First-principles data

At the HSE06 level, ScIn3S6 (I41/amd) shows a calculated VBM–CBM gap of 1.8 eV.